DFT results

With HSE06, we obtain for the YPt$_2$In (1 0 0) surface [#11] (film 10.5 angstroms in thickness) an E$_{vac}$ − E$_F$ of 3.56 eV.